According to r2SCAN+rVV10, one Br atom on free-standing monolayer h-BN with a four-atom hole (one N and its three neighbours) whose 6 rim atoms are replaced by O (remark: not checked against measurements) has a further energy gain over its best ordinary site (at a site away from the opening, at coarser settings) of 0.18 eV.